| Compound | Symmetry | System | Theory | Remark | Result | lab value |
|---|---|---|---|---|---|---|
| InZr4N5 | I4/m | - | r2SCAN meta-GGA | - | cell volume per atom 12.2 Å³/atom | - |
| Sr4CaMgAl4N8 | C2 | - | r2SCAN meta-GGA | - | ion-clamped dielectric constant (r²SCAN) 5.11 | - |
| orthorhombic Bi$_{3}$NbO$_{7}$ | C222$_{1}$, #20 | H at an interstitial site ($\mathrm{H_{i}}$) | derived from the study of a defect (r2SCAN, against HSE06's band edges), and from the study of self-trapping (r2SCAN, with the carrier's self-interaction removed) | - | energy cost of replacing a hole with a proton -1.02 eV | - |
| orthorhombic LaAg$_{2}$AlS$_{4}$ | I222, #23 | - | HSE06 hybrid DFT | - | calculated E$_{g}$^dir 1.50 eV; calculated E$_{g}$ (with SOC) 1.14 eV; crystallographic density D$_{x}$ 4.86 g/cc; formation energy with respect to competing phases 69 meV/atom | - |
| YBiO4 | P21/c | (100) surface | r2SCAN+rVV10 | about 1.6 eV more on a face of like energy; a learned potential puts a cut that couldn't be used 0.29 J/m² lower | EA (semi-local DFT) 4.16 eV; IE (semilocal DFT) 5.82 eV | - |
| monoclinic La$_{2}$MgPtO$_{6}$ | P2$_{1}$/c, #14 | - | HSE06 hybrid DFT | - | calculated E$_{g}$^dir 3.90 eV; calculated E$_{g}$ (with SOC) 3.82 eV | - |
| wurtzite cadmium(II) telluride | P6$_{3}$mc, #186 | - | r2SCAN+rVV10 | - | formation energy from the elements -0.52 eV atom⁻¹ | CdTe (F-43m): formation enthalpy = -100.7 kJ/mol (298.15 K, calorimetry) |
| AgSc15O16(SeO3)8 | P1 | - | r2SCAN meta-GGA | - | net spin moment 0.00 Bohr magnetons per atom | - |
| La3SnN | Cmcm | - | r2SCAN meta-GGA | the magnetic order is undecided | net spin moment 0.18 Bohr magnetons per atom | - |
| cubic Mg$_{2}$NiRh | Fm-3m, #225 | - | r2SCAN meta-GGA | - | calculated band gap E$_{g}$ 0.00 eV | - |
| orthorhombic Cs$_{12}$LiAg$_{5}$BiTa$_{5}$Te$_{20}$Se$_{4}$ | F222, #22 | - | HSE06 hybrid DFT | - | calculated band gap E$_{g}$ 1.16 eV | - |
| PtInSn | P4/mbm | - | r2SCAN meta-GGA | - | cell volume per atom 20.6 Å³/atom | - |
| Dy3Sc2Ga3O12 | I41/acd | - | HSE06 hybrid DFT | 4f levels left out | calculated E$_{g}$^dir 5.57 eV; calculated E$_{g}$ (with SOC) 5.56 eV | - |
| Mg2Zn22S23 | Pm | neutral Zn vacancy, Zn-rich | r2SCAN meta-GGA | - | formation energy E$_{f}$ 0.74 eV | - |
| orthorhombic Ba$_{2}$Nb$_{2}$TeO$_{10}$ | Pbca, #61 | - | derived from HSE06, and from the study of self-trapping (r2SCAN, with the carrier's self-interaction removed) | - | calculated band gap minus the self-trapped hole level depth 2.88 eV | - |
| Sn5O6 | Cc | - | r2SCAN meta-GGA | - | G-modulus 16 GPa; elastic modulus 39 GPa | - |
| Cs4Cu2Mg2Ga2Se5S3 | C2 | - | HSEsol | - | net spin moment 0.00 Bohr magnetons per atom | - |
| Hg3AsS4Cl | P63mc | - | r2SCAN+rVV10 | - | bulk modulus B 36 GPa | - |
| Ir2AsP3 | P21 | - | r2SCAN+rVV10 | - | cell volume per atom 15.8 Å³/atom | - |
| hexagonal Hf$_{2}$Zr$_{4}$Pb$_{3}$C$_{4}$ | P-6m2, #187 | (0001) facet | r2SCAN meta-GGA | - | E$_{vac}$ − E$_{F}$ 4.85 eV | - |
| cubic InAl$_{3}$P$_{4}$ | P-43m, #215 | - | HSE06 hybrid DFT | - | formation energy from the elements -0.63 eV atom⁻¹ | - |
| Hg3Cd4O6(OH)Cl | P2/m | - | r2SCAN+rVV10 | - | bulk modulus B 45 GPa | - |
| monoclinic Li$_{4}$Sr$_{4}$Sb$_{3}$As | Pm, #6 | gap: HSE06, wavelength: 589, thickness: 500 | r2SCAN with independent particles and HSE06's gap, at long wavelengths | - | independent-particle refractive index in the long-wavelength limit 2.89; static birefringence Δn (IPA) 0.031 | - |
| rhombohedral YOF | R-3m | - | a fit to the RPA's screening (on r2SCAN's bands) | - | screening parameter 1.46 Å⁻¹ | - |